First-principles data

crystal, system, theory, remark, result
reaction Ni(iPr-amd)2* → Ni(iPr-amd)* + iPr-amd* on Ni/Si-terminated NiSi(111) precovered with 3.9 Cl per nm², "1.54 nm² cell, iPr-amd: N,N'-diisopropylacetamidinate", harmonic transition-state theory on optB88-vdW//rev-vdW-DF2, "the same calculation in rev-vdW-DF2 missed its lab check on clean surfaces' barriers; the surface itself rearranges; the layer rearranges into a higher form than its reference, and a lower one may exist; an adsorbed state may be short-lived; the saddle has no imaginary mode on a rigid slab; the search may have missed a lower arrangement of the layer; may be too fast, as any rise to the separated fragments isn't counted", log10 of the forward rate constant in s⁻¹ at 200 °C 6.1; log10 of the forward rate constant in s⁻¹ at 300 °C 6.9; log10 of the forward rate constant in s⁻¹ at 400 °C 7.5
surface reaction HCOOH* → CHOH* + O* over Rh(111) in the presence of 1.3 adsorbed acac groups per nm², "1.57 nm² cell, acac: acetylacetonate", harmonic transition-state theory on RPBE//rev-vdW-DF2, "the barrier may be too high, as the path starts above the reactants' lowest state", "log10 of the forward rate constant in s⁻¹ at 200 °C -0.3; log10 of the forward rate constant in s⁻¹ at 300 °C 1.9; log10 of the forward rate constant in s⁻¹ at 400 °C 3.4; log10 of the site-normalized backward rate constant in s⁻¹ at unit coverages, 300 °C 4.8"
the reaction HCOOH* → COOH* + H* on Mo(321) precovered with 10.8 F per nm², 1.11 nm² cell, harmonic transition-state theory on optB88-vdW//rev-vdW-DF2, the same calculation in rev-vdW-DF2 missed its lab check on clean surfaces' barriers, log10 of the forward rate constant in s⁻¹ at 200 °C 5.0; log10 of the forward rate constant in s⁻¹ at 300 °C 6.2; log10 of the forward rate constant in s⁻¹ at 400 °C 7.1
(CH3)2NNH2(a) → N(CH3)2(a) + NH2(a) on Ir(111) precovered with 2.9 × 10¹⁴ PF3/cm², A = 1.03 nm², harmonic transition-state theory on optB88-vdW//rev-vdW-DF2, "the same calculation in rev-vdW-DF2 missed its lab check on clean surfaces' barriers; may be too fast, as any rise to the separated fragments isn't counted", log10 of the forward rate constant in s⁻¹ at 200 °C 11.6; log10 of the forward rate constant in s⁻¹ at 300 °C 11.9; log10 of the forward rate constant in s⁻¹ at 400 °C 12.1
reaction acac* → CH3CCHC(CH3)O* + O* on Al-terminated NiAl(100), acac: acetylacetonate, harmonic transition-state theory on RPBE//rev-vdW-DF2, -, "log10 of the forward rate constant in s⁻¹ at 200 °C 10.9; log10 of the forward rate constant in s⁻¹ at 300 °C 11.3; log10 of the forward rate constant in s⁻¹ at 400 °C 11.6; log10 of the site-normalized backward rate constant in s⁻¹ at unit coverages, 300 °C -0.8"
the reaction SiClCH3* → CH3* + SiCl* on Co/Si-terminated CoSi2(110), -, harmonic transition-state theory on rev-vdW-DF2, this method missed its lab check on barriers, "log10 of the forward rate constant in s⁻¹ at 200 °C 2.4; log10 of the forward rate constant in s⁻¹ at 300 °C 4.1; log10 of the forward rate constant in s⁻¹ at 400 °C 5.3; log10 of the site-normalized backward rate constant in s⁻¹ at unit coverages, 300 °C 2.8"
reaction Al(CH3)3* → Al(CH3)2* + CH3* on Al-terminated γ-TiAl(110) precovered with 4.4 N(CH3)2 per nm², A = 1.37 nm², harmonic transition-state theory on RPBE//rev-vdW-DF2, "an adsorbed state may be short-lived; it may split as it lands; the saddle has no imaginary mode on a rigid slab; the layer rearranges into a higher form than its reference, and a lower one may exist; the reactant is unbound in this method, so this means little", log10 of the forward rate constant in s⁻¹ at 200 °C -18.1; log10 of the forward rate constant in s⁻¹ at 300 °C -13.4; log10 of the forward rate constant in s⁻¹ at 400 °C -10.0
reaction Ru(C2H5)Cp(CO)2* → RuCp(CO)2* + C2H5* on Ru(0001) precovered with 5.0 O per nm², A = 1.59 nm², harmonic transition-state theory on optB88-vdW//rev-vdW-DF2, "the same calculation in rev-vdW-DF2 missed its lab check on clean surfaces' barriers; the barrier may be too high, as the path starts above the reactants' lowest state; may be too fast, as any rise to the separated fragments isn't counted", log10 of the forward rate constant in s⁻¹ at 200 °C 4.5; log10 of the forward rate constant in s⁻¹ at 300 °C 5.9; log10 of the forward rate constant in s⁻¹ at 400 °C 7.0
the reaction CH3N* → CH3* + N* on Al/Ru-terminated RuAl(110), -, harmonic transition-state theory on r²SCAN+rVV10//rev-vdW-DF2, the same calculation in rev-vdW-DF2 missed its lab check on barriers; the slab's lower magnetic state isn't used, "log10 of the forward rate constant in s⁻¹ at 200 °C -3.0; log10 of the forward rate constant in s⁻¹ at 300 °C -0.2; log10 of the forward rate constant in s⁻¹ at 400 °C 1.8; log10 of the site-normalized backward rate constant in s⁻¹ at unit coverages, 300 °C -1.7"